Calculated properties

* Lu2AlGaB8 in Amm2, (010) surface, 4.6 Å film: DFT (r2SCAN) average nearest-neighbor distance 1.951 Å, extent of the slab's atomic coordinates along the surface normal 3.579 Å, closest atom–atom distance 1.645 Å
* cubic NiZrF6 in Fm-3m, No. 225: PBEsol+U largest local magnetic moment (spin contribution) 1.810 Bohr magnetons
* D022 Ni3Nb, (100) surface, 3.6 Å thick layer: DFT (PBEsol) theoretical electronic band gap 0.00 eV
* IrSn2 in Fm-3m: MACE-MPA-0 (machine-learned potential) enthalpy of formation -0.29 eV atom⁻¹
* hexagonal KBa3Ru2O9 in P6_3/mmc, No. 194, neutral native O interstitial, 30 atoms/cell: DFT (PBE) largest displacement of a host atom 1.813 Å
* zinc-blende SiGe in F-43m, No. 216, (110) surface, hydrogen-terminated film, 9.9 Å thick: HSE06@PBE theoretical electronic band gap 1.70 eV [experiment: Si0.5Ge0.5 (alloy, amorphous): optical gap 1.43 eV (film, hydrogenated a-Si,Ge:H, about 50 at.% Ge, magnetron sputtered, Tauc plot)]
* hexagonal TaNbC2 in P-6m2, No. 187, (11-20) surface, 6.1 Å thick layer: DFT (PBEsol) workfunction 3.49 eV
* In2PSb in R-3m: DFT (PBE) enthalpy of formation 0.02 eV atom⁻¹
* wurtzite CdS in P63mc, (11-20) surface, 8.3 Å film: DFT (PBEsol) E_surf 0.39 J/m2
* tetragonal Ga2AlAs2Sb in I-4m2, No. 119, (100) surface, 8.4 Å thick layer: PET-OMat-S+D3(BJ) (machine-learned potential) E_surf 0.77 J/m2
* wurtzite GaN in P63mc, (10-10) surface, 8.4 Å film: DFT (PBE) E_vac − E_VBM 5.64 eV [experiment: GaN (P63mc): ionisation energy 7.5 eV (p-type; sum of electron affinity and band gap)]
* trigonal ZrSeTe in P3m1, No. 156: DFT (r2SCAN) electronic DOS in a window of about ±0.2 eV centered on the Fermi energy 0.181 states/eV per atom, average band velocity magnitude at EF 3.941 10⁵ m/s